Computed values

Compound & Symmetry & System & Method & Remark & Result \\
\hline
wurtzite BeO & P63mc & Na on Be's site & DD-RSH-CAM & - & d_NN(Na–O) at q = +2 2.00 Å; displacement of Na from the lattice site in charge state +2 0.14 Å; d_NN(Na–O) at q = +1 1.98 Å; displacement of Na from the lattice site in charge state +1 0.10 Å; d_NN(Na–O) at q = 0 1.98 Å; displacement of Na from the lattice site in charge state 0 0.09 Å \\
α-cristobalite SiO2(101) surface with 4.9 single silanol groups per nm² & - & band of the umbrella of CH3 bonded to Al (2 modes per cell) at the reacting site after the step O-SiMe3* + AlMe3 → O-AlMe2* + SiMe4 (earlier: SiMe3(NMe2) binds at O-H and loses NMe2 as HNMe2), 1.6 nm² supercell & PBEsol & not checked against measurements; the product may have lower forms; rough, from few k-points & infrared intensity per cell, sum of the two in-plane polarizations 60 km/mol \\
monoclinic ZrO2 & P21/c & interstitial O paired with a Nb-on-Zr substitution, charge 0, spin 1/2, about C1 symmetry, nucleus: O with 2 O at 2.03 to 2.31 Å and 3 Zr at 2.12 to 2.36 Å, part of the defect and with the most spin & HSE06 & this charge is never the stable one & atomic p spin population ρ_p (PAW sphere) 0.505 electrons \\
HfF4(100) & - & ligand transfer F* + Al(CH3)3 → CH3* + AlF(CH3)2, which hands CH3 to a top Hf atom (originally bonded to 6 F; already with 1 CH3 in place of as many F), 1.52 nm² cell & HSE06-D3(BJ)//r2SCAN+rVV10 & not checked against measurements; the product has a lower form & ΔE_r from the lowest-energy bound state found to the separated products 2.17 eV \\
amorphous 1:2:1 indium-gallium-zinc oxide & - & O atom (bonded to 3 Ga; 3.87 Å from the defect) at an O vacancy (charge 0; the missing O was bonded to 1 In, 1 Ga and 1 Zn; nearest metals Ga at 1.7 Å, In at 1.8 Å, Zn at 1.9 Å, Ga at 3.7 Å and In at 4.0 Å) & r2SCAN & not checked against measurements; a learned potential made the glass; with the core hole its sign may differ & initial-state oxygen 1s core-electron binding energy minus its mean value in the film without defects 0.19 eV; O 1s binding energy shift in the initial-state approximation, relative to the same atom without the defect 0.02 eV \\
a-In-Zn-O (cation ratio In:Zn = 5:1) & - & O atom (bonded to 2 In and 2 Zn at 1.93 to 2.16 Å), pristine structure from quench run 7 & r2SCAN with semicore states & such values missed their lab check; a learned potential made the glass & ¹⁷O C_Q 1.07 MHz \\
the reaction AlH(CH3)2* → AlH(CH3)* + CH3* on Al/Ir-terminated IrAl(110) precovered with 7.8 CH3 per nm² & - & 1.02 nm² cell & RPBE//rev-vdW-DF2 & the surface itself rearranges; the layer rearranges into a higher form than its reference, and a lower one may exist; the saddle has no imaginary mode on a rigid slab & E_TS − E(separately adsorbed products) 1.30 eV \\
monoclinic HfO2 & - & Ti-on-Hf substitution paired with a Ba-on-Hf substitution, charge -3, spin 1/2, about C1 symmetry, nucleus: O with 1 Ti at 1.83 Å, 1 Hf at 2.03 Å and 1 Ba at 2.40 Å, 1.83 Å from the atom with the most spin & HSE06 & - & isotropic ¹⁷O HFCC 5.67 MHz; A_dip(¹⁷O) (A∥ = A_iso + 2A_dip) -0.98 MHz; nuclear quadrupole coupling constant of ¹⁷O 2.14 MHz; nuclear quadrupole coupling asymmetry η 0.25; atomic spin population (Voronoi partitioning) -0.014 electrons; net s-electron spin within the atom's projector augmented-wave sphere -0.001 electrons \\
tetragonal (P42/nmc) Hf0.75Zr0.25O2 with Al on 6.25% of the cation sites and compensating vacancies on 1.56% of the O sites & - & stress-free, one quasi-random Hf23Zr7Al2O63 cell & r2SCAN+rVV10 & the tetragonal cell is distorted, and is tetragonal only on average & ECN of Al 4.2; mean bond length around Al 1.825 Å; ECN of Hf 6.5; mean bond length around Hf 2.126 Å; ECN of Zr 6.6; mean bond length around Zr 2.144 Å \\
corundum (Al2O3) & - & missing O atom paired with a Zn-on-Al substitution, ground-state structure at each charge state q & HSE06 & not checked against measurements & change in defect formation energy at -1.5% volumetric strain under hydrostatic deformation, charge state +1, Fermi level at the VBM 139 meV; change in defect formation energy at +1.5% volumetric strain under hydrostatic deformation, charge state +1, Fermi level at the VBM -144 meV; strain-induced shift in formation energy under -2% in-plane biaxial strain on (001), q = +1, E_F = E_VBM 335 meV; strain-induced shift in formation energy under +2% in-plane biaxial strain on (001), q = +1, E_F = E_VBM -201 meV; E_form(ε = -1%) − E_form(ε = 0), uniaxial σ ∥ [100], q = +1, E_F = E_V, lowest-energy orientation 18 meV; E_form(ε = +1%) − E_form(ε = 0), uniaxial σ ∥ [100], q = +1, E_F = E_V, lowest-energy orientation -62 meV \\
layer of atomic N on the Si/Ti-terminated C54-TiSi2(131) surface & - & axes a < b < c, 5.4 N atoms/nm² & r2SCAN+rVV10 on rescaled rev-vdW-DF2 geometries & the same calculation in rev-vdW-DF2 missed its lab check on pure metals & average adsorption energy per N atom relative to NH3(g) − 3/2 H2(g), negative if exothermic -0.41 eV \\
zinc-blende GaP & - & O-on-P substitution paired with a Mg-on-Ga substitution, charge -2, Cs symmetry, atom: the defect's O, with 2 Ga and 1 Mg as neighbours & r2SCAN & - & Einstein frequency along the stiffest axis (all other atoms fixed) 536 cm^-1; Einstein wavenumber along the intermediate principal axis (all other atoms fixed) 448 cm^-1; lowest principal Einstein frequency of the atom with the rest of the lattice held fixed 218 cm^-1 \\